| formula | space group | system | method | remark | result |
|---|---|---|---|---|---|
| magnesia | - | Ti_Mg-Na_Mg complex, in its lowest form at each charge | r²SCAN | not checked against measurements | defect relaxation volume for q = 0 5.9 Å3 |
| aluminum nitride | - | Ca_Al-B_Al complex, in its lowest form at each charge | HSE06 | not checked against measurements | relaxation volume (charge state +1, electron reservoir at the VBM) 8.3 Å3; relaxation volume ΔV_rel of the +1 charge state, Fermi energy at the conduction band edge 15.3 Å3; gradient of formation energy against tensile biaxial strain, (001) plane, charge +1, p-type limit (EF at VBM) -121 meV/%; lowest slope of formation energy vs. tensile strain among defect orientations, uniaxial stress along [100], charge +1, Fermi level at the valence band maximum -86 meV/%; strain coefficient of the formation energy (tension positive) for uniaxial loading along [100] with free lateral relaxation, most positive over orientations, charge +1, Fermi level at EV 42 meV/% |
| Ta5N6 | P63/mcm | point defect H_i, most stable site, H next to 1 N, host N displaced off the lattice sites | r²SCAN | the real crystal is probably full of vacancies, unlike this ideal one; rough, from a coarse k-mesh | relaxation volume 1.9 Å3 |
| silicon | - | C_Si-Bi_Si complex, in its lowest form at each charge | r²SCAN | - | relaxation volume (charge state -1, electron reservoir at the VBM) -6.4 Å3; relaxation volume ΔV_rel of the -1 charge state, Fermi energy at the conduction band edge -3.6 Å3; gradient of formation energy against tensile biaxial strain, (001) plane, charge -1, p-type limit (EF at VBM) 49 meV/%; lowest slope of formation energy vs. tensile strain among defect orientations, uniaxial stress along [110], charge -1, Fermi level at the valence band maximum -38 meV/%; strain coefficient of the formation energy (tension positive) for uniaxial loading along [110] with free lateral relaxation, most positive over orientations, charge -1, Fermi level at EV 85 meV/% |
| α-quartz SiO2 | P3221 | Ge on Si's site next to Mg on Si's site, in its lowest form at each charge | HSE06 | depends on the cell's size; not checked against measurements | defect relaxation volume for q = 0 29.9 Å3; rate of change of formation energy with (001) in-plane biaxial tensile strain at charge 0 -165 meV/%; strain derivative of the defect formation energy for uniaxial stress along [100] (tensile strain positive), charge state 0, minimum over defect orientations -128 meV/%; strain derivative of the defect formation energy for uniaxial stress along [100] (tensile strain positive), charge state 0, maximum over defect orientations -14 meV/% |
| m-hafnia | - | N_i-Nb_Hf complex, in its lowest form at each charge | HSE06 | not checked against measurements | relaxation volume (charge state +2, electron reservoir at the VBM) 0.3 Å3; relaxation volume ΔV_rel of the +2 charge state, Fermi energy at the conduction band edge 0.4 Å3; gradient of formation energy against tensile biaxial strain, (001) plane, charge +2, p-type limit (EF at VBM) -17 meV/%; formation energy change per unit tensile strain under [100] uniaxial stress, q = +2, EF at the valence band maximum 61 meV/% |
| wurtzite beryllia | P63mc | point defect Ti_i, in the lowest form on its migration path | HSE06 | not checked against measurements | relaxation volume (charge state +2, electron reservoir at the VBM) 19.3 Å3; relaxation volume ΔV_rel of the +2 charge state, Fermi energy at the conduction band edge 35.3 Å3 |
| monoclinic ZrO2 | P21/c | F on O's site next to a vacancy of O, in the lowest form on its migration path | GGA-PBEsol | a rival form or path lies close; not checked against measurements | relaxation volume (charge state +1, electron reservoir at the VBM) -2.9 Å3; relaxation volume ΔV_rel of the +1 charge state, Fermi energy at the conduction band edge -1.9 Å3 |
| gallium(III) nitride | - | N_i-Si_Ga complex, in its lowest form at each charge | DD-r2SCAN | the pair may not be bound; not checked against measurements | relaxation volume (charge state +2, electron reservoir at the VBM) 8.9 Å3; relaxation volume ΔV_rel of the +2 charge state, Fermi energy at the conduction band edge 20.9 Å3; gradient of formation energy against tensile biaxial strain, (001) plane, charge +2, p-type limit (EF at VBM) -187 meV/%; lowest slope of formation energy vs. tensile strain among defect orientations, uniaxial stress along [100], charge +2, Fermi level at the valence band maximum -79 meV/%; strain coefficient of the formation energy (tension positive) for uniaxial loading along [100] with free lateral relaxation, most positive over orientations, charge +2, Fermi level at EV -31 meV/% |
| gallium(III) phosphide | - | point defect Ga_P, in its lowest form at each charge | r²SCAN | the spin is unsure; not checked against measurements | defect relaxation volume for q = 0 7.9 Å3; minimum dE_f/dε over defect orientations for biaxial tensile strain in the (001) plane, charge state 0 -77 meV/%; maximum dE_f/dε over defect orientations for biaxial tensile strain in the (001) plane, charge state 0 -36 meV/%; strain derivative of the defect formation energy for uniaxial stress along [110] (tensile strain positive), charge state 0, minimum over defect orientations -70 meV/%; strain derivative of the defect formation energy for uniaxial stress along [110] (tensile strain positive), charge state 0, maximum over defect orientations -6 meV/% |
| zinc-blende ZnS | F-43m | v_S-Na_Zn complex, in its lowest form at each charge | HSE06 | not checked against measurements | relaxation volume (charge state +1, electron reservoir at the VBM) 19.9 Å3; relaxation volume ΔV_rel of the +1 charge state, Fermi energy at the conduction band edge 30.1 Å3; gradient of formation energy against tensile biaxial strain, (001) plane, charge +1, p-type limit (EF at VBM) -77 meV/%; lowest slope of formation energy vs. tensile strain among defect orientations, uniaxial stress along [110], charge +1, Fermi level at the valence band maximum -48 meV/%; strain coefficient of the formation energy (tension positive) for uniaxial loading along [110] with free lateral relaxation, most positive over orientations, charge +1, Fermi level at EV -30 meV/% |
| gallium(III) arsenide | - | point defect Fe_Ga, in its lowest form at each charge | DD-r2SCAN | - | defect relaxation volume for q = 0 -0.2 Å3; rate of change of formation energy with (001) in-plane biaxial tensile strain at charge 0 1 meV/%; slope of defect formation energy vs. axial tensile strain, uniaxial stress in the [110] direction, q = 0 1 meV/% |
| trinickel silicide | Pm-3m | Cl at a vacancy trap on the Si sublattice, Cl next to 12 Ni | r²SCAN | rough, from a coarse k-mesh | relaxation volume 6.4 Å3 |
| cubic diamond (carbon) | - | v_C-O_C complex, in its lowest form at each charge | DD-r2SCAN | the spin is unsure | relaxation volume (charge state -1, electron reservoir at the VBM) 2.3 Å3; relaxation volume ΔV_rel of the -1 charge state, Fermi energy at the conduction band edge 1.4 Å3; (dE_f/dε_∥)_min over orientations, (001) biaxial strain, tension positive, q = -1, EF = E_VBM -166 meV/%; biaxial strain coefficient of the defect formation energy ((001) plane, tensile positive), highest value over all orientations, charge state -1, Fermi energy at the valence-band edge -23 meV/%; lowest slope of formation energy vs. tensile strain among defect orientations, uniaxial stress along [110], charge -1, Fermi level at the valence band maximum -132 meV/%; strain coefficient of the formation energy (tension positive) for uniaxial loading along [110] with free lateral relaxation, most positive over orientations, charge -1, Fermi level at EV 75 meV/% |
| cubic Sc2O3 | Ia-3 | Y on Sc's site next to a vacancy of Sc, in the lowest form on its migration path | HSE06 | a rival form or path lies close; not checked against measurements | relaxation volume (charge state -3, electron reservoir at the VBM) 17.6 Å3; relaxation volume ΔV_rel of the -3 charge state, Fermi energy at the conduction band edge 13.7 Å3 |
| bixbyite indium(III) oxide | - | v_In-Mg_In complex, in its lowest form at each charge | DD-r2SCAN | the pair may not be bound; not checked against measurements | relaxation volume (charge state -3, electron reservoir at the VBM) 4.9 Å3; relaxation volume ΔV_rel of the -3 charge state, Fermi energy at the conduction band edge -12.1 Å3 |